{"compound": "NiCoVSi3", "space_group": "No. 160", "method": "r2SCAN", "density of states within about 0.4 eV of the Fermi level [states/eV per atom]": 0.497}
{"compound": "C15 V2Zr", "method": "WC", "density of states within about 0.2 eV of the Fermi level [states/eV per atom]": 1.861}
{"compound": "Co2IrTi", "space_group": "No. 123", "system": "-0.5% (110) biaxial strain", "method": "rSCAN", "density of states within about 0.2 eV of the Fermi level [states/eV per atom]": 0.950, "mean Fermi velocity [10⁵ m/s]": 3.261}
{"compound": "rock salt ScN", "space_group": "No. 225", "system": "+1.2% axial strain in the [110] direction", "method": "SCAN", "energy relative to the unstrained cell [meV/atom]": 1.083, "uniaxial stress, positive in tension [GPa]": 4.091}